Calculated properties

With LDA, we obtain for delta′-NbN a DOS near E_F (about ±0.2 eV) of 0.209 states/eV per atom and an average electron speed at the Fermi level of 4.533 10⁵ m/s.
With PBE, we obtain for a neutral Sb-on-As antisite defect (SbAs) (site 2 of 2) in Al3AsSb2 in P3m1 (supercell of 48 atoms) a calculated largest spacing between adjacent energy levels near the Fermi level of 0.235 eV and a calculated energy gap between occupied and unoccupied states of 0.235 eV.
With PBEsol, we obtain for O3-CoNaO2 a formation enthalpy of -1.37 eV per atom.
Calculations on a (110)-oriented TaMgN2 surface in P4/mmm (film thickness 4.4 Å) with r²SCAN yield a DOS near E_F (about ±0.2 eV) of 0.262 states/eV per atom.
With PBE, we obtain for VZrHfN3 in P3m1 (remark: doubtful) an atomic volume of 10.9 Å^3/atom.
With PBEsol, we obtain for a (100)-oriented SiGe surface in I-4m2 (7.8 Å film with H-terminated surfaces) a film thickness t between the outermost non-hydrogen atom centers of 5.898 Å and a closest contact distance among atoms other than hydrogen of 2.349 Å.
With HSE06, we obtain for a 2D form of HfSe3 an EA of 4.84 eV.
Calculations on Co2LiO4 in P2/m with PBE yield a largest atomic spin magnetic moment of 0.442 μ_B.
Calculations on W-site Al (AlW) in WSiO4 in I-4m2 (1/4 substitution) with r²SCAN (remark: doubtful: it includes the strain energy of another functional's geometry) yield a substitution energy E_sub of -5.01 eV.
With PBEsol, we obtain for a (10-10)-oriented lonsdaleite Ge surface (6.9 Å film with H-terminated surfaces) an IP of 4.41 eV.
Calculations on NbTiO4 in Pmn2_1 with PBEsol yield an atomic volume of 11.0 Å^3/atom.
With PET-OMat-S (machine-learned potential), we obtain for Fe6Co2PtNi3 in Amm2 a shear modulus (VRH average) of 60.68 GPa, a VRH Young's modulus of 161.9 GPa and a Poisson's ratio (Hill) of 0.334.